Simulation summary

Al<sub>4</sub>As<sub>3</sub>Sb in Cm, No. 8, +4.5% equibiaxial strain in (010), other strain components zero; MS2; computed smallest direct gap: 1.055 eV
lead zirconate titanate 50/50 in Pmm2, No. 25; HSE06; computed smallest direct gap: 3.704 eV
LiC (lithium carbide) in Immm, No. 71; PBE+D3(BJ); computed smallest direct gap: 3.122 eV
Sr<sub>2</sub>MgSn<sub>2</sub>O<sub>7</sub> (strontium magnesium tin oxide) in P-42<sub>1</sub>m, No. 113; r2SCAN; computed smallest direct gap: 2.892 eV
cadmium pyrotantalate in Fd-3m, No. 227; HSEsol; computed smallest direct gap: 4.003 eV
GeSiO4 in P21/c; r2SCAN; computed smallest direct gap: 3.067 eV
zinc-blende cadmium(II) telluride; B3LYP; computed smallest direct gap: 1.660 eV [measured: band gap 1.4 eV (zincblende)]
InGaO<sub>3</sub> (indium gallium oxide) in I4/mcm, No. 140, at a pressure of 9 GPa; PBE0@PBE (remark: doubtful: the pseudopotential, basis or grid may have caused an error); computed smallest direct gap: 2.511 eV [measured: InGaO3 (β-Ga2O3 type, C2/m) at ambient pressure: band gap 3.3 eV (approximate)]
gallium orthovanadate in Cmmm, No. 65, lattice fixed to that of AlVO<sub>4</sub>; LAK; computed smallest direct gap: 0.790 eV
Ge<sub>2</sub>STe in Cm, No. 8; HSE06@PBE; computed smallest direct gap: 0.802 eV
AgZn<sub>2</sub>InTe<sub>4</sub> (silver zinc indium telluride) in I-42m, No. 121; HSE06@PBE; computed smallest direct gap: 1.415 eV
Sr<sub>2</sub>HfZrO<sub>6</sub> (strontium hafnium zirconium oxide) in P4/mmm, No. 123; PBE0@PBE; computed smallest direct gap: 6.393 eV